First-principles data

the reaction ZrCp2Cl2* + Al(CH3)3* → ZrCp2Cl* + Al(CH3)3Cl* on Al-terminated D023-ZrAl3(110) by optB88-vdW//rev-vdW-DF2 (remark: this method puts whole depositions too far uphill) -> reaction energy for separately adsorbed reactants and products 0.05 eV
the aqueous cleavage of the V-O bond of VO(OH)2-OVO(OH)2 (a cluster model of V2O5) by HF, 3 further explicit waters, etchant at 1 mol/L, a path on which the metal first binds the new group by ωB97M-V/SMD//B3LYP-D4 (remark: this method missed its lab check; the change with temperature is unreliable; the metal has fewer neighbors than in many solids, so may react far more easily than its film; the metal may hold too few waters; ωB97M-V's barriers on metals are below measured ones; forms with a further bridge, which can be much lower, were left out) -> largest free energy barrier at 80 °C measured from the reactants or any preceding minimum 55.2 kJ mol⁻¹, log10(k_Eyring/s⁻¹) per bond at 80 °C with 1 mol/L etchant 4.7
bare β-Si3N4(10-10), recoil ejection of Si from the surface, Si sitting 0.55 Å below the top atom, 4-fold coordinated to substrate N, kicked straight out along the normal, lateral cell area 1.32 nm², 0 K by r2SCAN molecular dynamics (remark: not checked against measurements) -> threshold recoil energy 14.8 eV, threshold recoil energy / frozen-atom removal energy 1.10
interstitial O near the interface of Al2O3 on cation-terminated In0.5Ga0.5As(001), 6.0 Å into the In0.5Ga0.5As from interface 2, the lower cation-terminated (001) face of In0.5Ga0.5As against Al2O3, bonded to 1 As + 1 Ga + 1 In at charge +2, bonded to 2 Ga + 2 In at charge -2 by r2SCAN meta-GGA (remark: one site in one model; one charge is only metastable; its depth differs with its charge; the same calculation in HSE06 missed its lab check) -> E(+2/+1) − EV, with EV of In0.5Ga0.5As -0.09 eV, E(+2/0) − EV, with EV of In0.5Ga0.5As -0.19 eV, E(+1/0) − EV, with EV of In0.5Ga0.5As -0.30 eV, E(0/-2) − EV, with EV of In0.5Ga0.5As 0.76 eV
amorphous indium gallium zinc oxide with an atomic ratio of In:Ga:Zn = 1:1:4, O vacancy holding one H (charge 0; as H on metal; the missing O was bonded to 1 In and 2 Zn; nearest metals Zn at 1.8 Å, Zn at 1.9 Å, In at 2.5 Å, Zn at 2.8 Å and In at 3.0 Å) by LAK on r2SCAN geometries (remark: not checked against measurements; a learned potential made the glass; this form is never the stable one in HSE06) -> In, Ga and H hyperfine-induced ESR width (SD of the full spectrum about its centre) 682.7 mT, standard deviation of the full EPR spectrum due to In, Ga and H hyperfine splittings excluding the largest-contributing nucleus 2.4 mT, spin delocalization (participation ratio, fraction of the ~160-atom cell) 0.029
interstitial O in amorphous InGaZnO4 of low density (5.53 g/cm³), at a site where it rests at charge 0 as a peroxide ion, with O bonded to Zn at 2.06 Å, Ga at 2.28 Å, In at 2.38 Å, and O bonded to Zn at 2.01 Å, In at 2.19 Å by HSE06 hybrid DFT (remark: a learned potential made the glass; not checked against measurements, and a related check on crystals missed; one site in one model) -> transition level ε(0/2-) measured from the VBM 1.80 eV
yttrium-doped c-SrTiO3 (Pm-3m) (Y on 12.5% of Sr sites, 2.1×10²¹ Y atoms per cm³), without spin-orbit coupling, periodic arrangement of neutral dopant atoms, undoped bulk r2SCAN cell dimensions by TASK on r2SCAN geometries (remark: not checked against measurements; forms that distort the whole host were lower) -> no. of mobile electrons per dopant atom 1
monoclinic HfO2 (P2_1/c), (Sn(Hf)–Y(Hf)) defect complex, charge 0, spin 1/2, about C1 symmetry, nucleus: Hf with 7 O at 2.00 to 2.32 Å, 2.16 Å from the atom with the most spin by HSE06 hybrid DFT -> ∫(ρ↑ − ρ↓) dV over the atom's Voronoi cell -0.015 electrons, integrated s spin density inside the atomic PAW sphere -0.001 electrons, spin-up minus spin-down p occupation in the atom's PAW sphere -0.001 electrons, Nd↑ − Nd↓ in the atom's PAW sphere -0.015 electrons